Calculated properties

Crystal & Space group & Method & Remark & Result \\
\hline
cubic NaCuZn$_{2}$H$_{6}$ & Fm-3m & PET-OMat-S (machine-learned potential) & - & highest Gamma-point phonon wavenumber of the calculated cell 1542 cm⁻¹ \\
In2AlGaP4 & Pm & PET-OMAD-S (machine-learned potential) & - & highest Gamma-point phonon wavenumber of the calculated cell 420.7 cm⁻¹; energy relative to the composition-weighted average of InAlP$_{2}$ and InGaP$_{2}$ in their Pmn21 forms 0.895 meV atom⁻¹ \\
trigonal B$_{2}$NAs & P3m1 & GFN1-xTB (tight binding) & - & highest Gamma-point phonon wavenumber of the calculated cell 918.3 cm⁻¹ \\
tetragonal SiGe$_{3}$ & P-4m2 & optB88-vdW & - & highest Gamma-point phonon wavenumber of the calculated cell 374.1 cm⁻¹; enthalpy of mixing ΔH$_{mix}$ with respect to pure Fd-3m germanium and Fd-3m silicon 28.33 meV atom⁻¹ \\
La2YNbO7 & Ama2 & SevenNet-0+D3(BJ) (machine-learned potential) & - & highest Gamma-point phonon wavenumber of the calculated cell 782.0 cm⁻¹ \\
tetragonal AgReO$_{4}$ (silver perrhenate) & I4$_{1}$/a & MACE-MPA-0 (machine-learned potential) & - & highest Gamma-point phonon wavenumber of the calculated cell 927.9 cm⁻¹ \\
hexagonal Ti$_{3}$Ni$_{3}$BSi$_{2}$ & P-62m & MACE-MPA-0 (machine-learned potential) & - & highest Gamma-point phonon wavenumber of the calculated cell 512.7 cm⁻¹ \\
Cs2Rb3KBr6 & Cmmm & DFT (LDA) & - & highest Gamma-point phonon wavenumber of the calculated cell 108.2 cm⁻¹; energy relative to the composition-weighted average of CsRbBr$_{2}$ and RbKBr$_{2}$ in their P4/mmm forms 8.309 meV atom⁻¹ \\
cubic Nb$_{6}$AlSn & Pm-3 & PET-OMat-S (machine-learned potential) & - & highest Gamma-point phonon wavenumber of the calculated cell 269.2 cm⁻¹ \\
rhombohedral NaNbO$_{3}$ (sodium niobate) & R3c & DFT (r2SCAN) & - & highest Gamma-point phonon wavenumber of the calculated cell 916.2 cm⁻¹ \\
cubic InGa$_{3}$Sb$_{4}$ & P-43m & DFT-PBE & doubtful & highest Gamma-point phonon wavenumber of the calculated cell 168.0 cm⁻¹ \\
tetragonal Sr$_{2}$HfZrO$_{6}$ & P4/mbm & MACE-MPA-0 (machine-learned potential) & - & highest Gamma-point phonon wavenumber of the calculated cell 775.4 cm⁻¹ \\